Calculated properties

| crystal | symmetry | case | method | remark | result |
|---|---|---|---|---|---|
| Cr2CaO4 spinel | - | - | r²SCAN + SOC | - | μ₀M_spin 0.85 T |
| Ga4Ta3Zr2 | P2_1/c | - | r2SCAN meta-GGA | - | zirconium 4d occupation number per atom 3.0; barycentre of the filled part of the Zr 4d band referenced to the Fermi energy -1.68 eV; tantalum 5d occupation number per atom 4.0; barycentre of the filled part of the Ta 5d band referenced to the Fermi energy -1.85 eV; gallium 4s occupation number per atom 1.1; barycentre of the filled part of the Ga 4s band referenced to the Fermi energy -6.87 eV |
| Mg4RhGa | C2/c | - | r2SCAN meta-GGA | - | closest Mg–Rh contact distance 2.61 Å; closest Mg–Ga contact distance 2.83 Å |
| SbP3O9 | C222_1 | - | r2SCAN meta-GGA | - | avg. Bader vol. (Sb) 16.3 Å³; avg. Bader vol. (P) 2.9 Å³; avg. Bader vol. (O) 16.1 Å³ |
| Tl4RbBr5 | Immm | - | r²SCAN+rVV10 | - | theoretical lowest direct bandgap including spin-orbit interaction 2.46 eV |
| Y2TiPd9 | P4/mmm | - | r2SCAN meta-GGA | - | formation enthalpy -0.81 eV per atom |
| Ag3ScF7 | Cm | - | r2SCAN meta-GGA | - | theoretical VBM-to-CBM gap of the insulating spin channel 2.90 eV |
| Fe8Si2B3 | Pmmn | - | r2SCAN meta-GGA | - | avg. Bader vol. (Fe) 10.0 Å³; avg. Bader vol. (Si) 13.0 Å³; avg. Bader vol. (B) 7.6 Å³ |
| Ca6ON2F3 | C2/m | - | r2SCAN meta-GGA | - | ⟨q_Bader⟩(Ca) 1.44 e; ⟨q_Bader⟩(O) -1.57 e; ⟨q_Bader⟩(N) -2.01 e; ⟨q_Bader⟩(F) -0.92 e |
| Zn4MoHf | F-43m | - | r2SCAN meta-GGA | - | R at λ = 450 nm 50 %; R at λ = 550 nm 48 %; R at λ = 633 nm 51 %; R at λ = 650 nm 51 % |
| NbV2Al2 | C2/m | - | r2SCAN meta-GGA | - | formation enthalpy -0.24 eV per atom |
| V2CrGa | Ama2 | - | r2SCAN meta-GGA | - | gallium 4p occupation number per atom 2.7; barycentre of the filled part of the Ga 4p band referenced to the Fermi energy -2.99 eV |
| Sn4CuPt2 | R-3m | - | r2SCAN meta-GGA | - | absorption cross section per particle volume (C_abs/V) for a small sphere immersed in water, 400 to 700 nm 14 μm²/μm³; absorption cross section per particle volume (C_abs/V) for a small sphere immersed in water, 700 to 1350 nm 4.1 μm²/μm³ |
| CdMgPbO4 | Imma | - | r2SCAN meta-GGA | - | energy above the convex hull 2 meV/atom; energy of cohesion 4.07 eV per atom; density 7.20 g/cm³; formation energy per atom including spin-orbit coupling -1.615 eV per atom |
| Cs5Am2S4AtCl8 | Immm | - | r²SCAN+rVV10 | - | avg. Bader vol. (Cs) 38.1 Å³; avg. Bader vol. (Am) 18.2 Å³; avg. Bader vol. (S) 28.3 Å³; avg. Bader vol. (At) 64.9 Å³; avg. Bader vol. (Cl) 33.4 Å³ |
| AlNSBr3 | P2_1/c | - | r²SCAN+rVV10 | - | ΔE(VB1–VB2) 0.03 eV |
| NiCsAsF6 | C2 | - | HSE06 hybrid DFT | - | theoretical bandgap energy 5.18 eV |
| NbLiK2O4 | P2_1/c | - | r2SCAN meta-GGA | - | ΔE(VB1–VB2) 0.00 eV |
| Ga5Ir3Ca2 | Ibam | - | r2SCAN meta-GGA | - | shear modulus μ 47.5 GPa; Young's modulus 126 GPa; negative ratio of transverse to axial strain 0.32; density 9.26 g/cm³; K 117 GPa; universal anisotropy 0.15 |
| SnCo2Ge | P2_1/c | recoil-free γ-ray resonance absorption by tin-119 | r2SCAN meta-GGA | - | chemical isomer shift of tin relative to SnO2 or CaSnO3 1.77 mm/s; QS(Sn) 0.82 mm/s; main component Vzz of the EFG tensor at Sn -9.20 ×10²¹ V/m²; electric field gradient asymmetry η at the tin nucleus 0.69 |
| AlCu2Y2 | Immm | - | r2SCAN meta-GGA | metallic, and in good metals electrons carry most of the heat | ratio of bulk modulus to shear modulus 2.57; longitudinal elastic wave velocity (vl) 4.78 km/s; shear-wave speed cs 2.42 km/s; average acoustic velocity 2.71 km/s; θ_Debye 298 K; minimum lattice thermal conductivity κ_min 0.73 W/(m·K) |
| PdRh4Sr2Sb3 | P-4m2 | - | r2SCAN meta-GGA | - | real permittivity ε′ at 633 nm -1.1; imaginary dielectric function ε2(633 nm) 13 |
| CuNaTe | P4/nmm | - | r2SCAN meta-GGA | - | me* 0.15 mₑ |
| AuPdMg2 | Fm-3m | - | r2SCAN meta-GGA | - | mean atomic volume 16.5 Å³/atom |